First-principles data

Crystal & Symmetry & System & Functional & Remark & Result \\
\hline
hexagonal Rh2Al5 & P63/mmc & neutral vacant aluminum site (next to 8 Al and 4 Rh), 28-atom cell & SCAN & - & average DOS within approximately ±0.4 eV of the Fermi level 0.294 states/eV per atom \\
hexagonal Li6PtPb2 & P-62m & - & PBEsol & doubtful & average DOS within approximately ±0.4 eV of the Fermi level 0.256 states/eV per atom \\
HfNbO4 & P-4m2 & Bi substituting for Nb, 1 in 4 & PBE & doubtful & average DOS within approximately ±0.4 eV of the Fermi level 0.291 states/eV per atom \\
monoclinic Ta2NbAsC2 & Pm & - & LDA & - & average DOS within approximately ±0.4 eV of the Fermi level 0.545 states/eV per atom \\
tetragonal Ba2RuNbO6 & P4/mmm & nitrogen atom occupying an oxygen lattice site (next to 2 Nb), 16.7% N & WC & - & average DOS within approximately ±0.4 eV of the Fermi level 0.400 states/eV per atom; spin polarization near the Fermi level -2.35 % \\
monoclinic CoFe & C2/m & neutral vacant cobalt site (14-fold site), 24-atom cell & PBE & - & average DOS within approximately ±0.4 eV of the Fermi level 0.759 states/eV per atom; spin polarization near the Fermi level -51.72 %; net spin magnetisation per cell 50.76 μB; highest spin moment of any atom 2.767 μB \\
rhombohedral WTiCAl & R3m & neutral vacant carbon site, 28-atom cell & r2SCAN+SOC & - & average DOS within approximately ±0.4 eV of the Fermi level 0.596 states/eV per atom \\
rhombohedral ScAlAs2 & R-3m & sulfur atom occupying an arsenic lattice site, 25% S & rSCAN & - & average DOS within approximately ±0.4 eV of the Fermi level 0.352 states/eV per atom \\